With r2SCAN meta-GGA, we obtain for TaMgLi₃O₅ (#2) an energy above competing phases of -2 meV/atom.
Calculations on Ba2TiReO6 (P4/mmm) with r2SCAN+U yield an energy above competing phases of 0 meV/atom.
With r2SCAN meta-GGA, we obtain for VMn₂O₄ (#12) an energy above competing phases of 6 meV/atom.
Calculations on LiMn2O2(AsO4) (P-1) with r2SCAN+U yield an energy above competing phases of 41 meV/atom.
With r2SCAN meta-GGA, we obtain for Ru₃Na₆O₁₀ (#1) an energy above competing phases of 19 meV/atom.
With r2SCAN+rVV10, we obtain for NaKAs₂Te₂O₁₂ (#3) an energy above competing phases of 16 meV/atom.
Calculations on Ni₄Y₄Si₇ (#63) with r2SCAN meta-GGA yield an energy above competing phases of 17 meV/atom and a states at Fermi level of 0.38 per eV per atom.
Calculations on NaRuO3 (Pnna) with r2SCAN meta-GGA yield an energy above competing phases of 12 meV/atom.
With r2SCAN+rVV10, we obtain for K2Mn2CrS4 (Ibam) an energy above competing phases of 49 meV/atom.
Calculations on Be2(HSO4)2(SO4) (P1) with GGA-PBE yield an energy above competing phases of 16 meV/atom.
With r2SCAN+rVV10, we obtain for sodium lanthanum sulfide (NaLaS₂) (#166) an energy above competing phases of 24 meV/atom.
Calculations on Cr₂La₂As₂O₃ (#139) with r2SCAN meta-GGA yield an energy above competing phases of -1 meV/atom.
With r2SCAN+U, we obtain for Pb2ZrVO6 (I4mm) an energy above competing phases of 43 meV/atom.
Calculations on MnNaK₂F₆ (#87) with r2SCAN+U yield an energy above competing phases of -27 meV/atom.
Calculations on Ti2ZnB2 (Cmmm) with r2SCAN meta-GGA yield an energy above competing phases of 8 meV/atom.
Calculations on NaPb2Se3 (Immm) with r2SCAN meta-GGA yield an energy above competing phases of 35 meV/atom and a states at Fermi level of 0.58 per eV per atom.
With r2SCAN+U, we obtain for CoSi2O5 (Cccm) an energy above competing phases of 35 meV/atom.
Calculations on Sc₂KPS₂ (#166) with r2SCAN+rVV10 yield an energy above competing phases of 35 meV/atom.
Calculations on K2WTcO6 (P4/mmm) with r2SCAN meta-GGA yield an energy above competing phases of 5 meV/atom.
Calculations on Pb₃Lu₃La₂ (#193) with r2SCAN meta-GGA yield an energy above competing phases of 86 meV/atom and a states at Fermi level of 0.47 per eV per atom.
With r2SCAN+U, we obtain for CoCrO₅As (#15) an energy above competing phases of 32 meV/atom.
With r2SCAN meta-GGA, we obtain for Mo₃Fe₂N₆ (#162) an energy above competing phases of 82 meV/atom and a states at Fermi level of 0.28 per eV per atom.
With r2SCAN meta-GGA, we obtain for YNaSe₂ (#12) an energy above competing phases of 44 meV/atom.
Calculations on NaLaC₂O₆ (#26) with GGA-PBE yield an energy above competing phases of -94 meV/atom.
Calculations on CsTlSn2Te6 (P1) with r2SCAN meta-GGA yield an energy above competing phases of 31 meV/atom and a cohesive energy of 2.69 eV/atom.
Calculations on antimony(III) oxyfluoride (SbOF) (#19) with r2SCAN meta-GGA yield an energy above competing phases of 27 meV/atom.
Calculations on Zn₃Au₂K (#191) with r2SCAN meta-GGA yield an energy above competing phases of 3 meV/atom and a states at Fermi level of 0.23 per eV per atom.
Calculations on LiOsWO6 (P321) with r2SCAN meta-GGA yield an energy above competing phases of 37 meV/atom.
Calculations on Bi₂O₅Se (#9) with r2SCAN+rVV10 yield an energy above competing phases of 26 meV/atom.
With GGA-PBE, we obtain for BaZnSe₂O₆ (#2) an energy above competing phases of 23 meV/atom.
With GGA-PBE, we obtain for PtCs₂P₂ (#63) an energy above competing phases of 258 meV/atom, a cohesive energy of 3.09 eV/atom and a states at Fermi level of 0.88 per eV per atom.
Calculations on half-Heusler LiMgBi (F-43m) with r2SCAN meta-GGA yield an energy above competing phases of -80 meV/atom.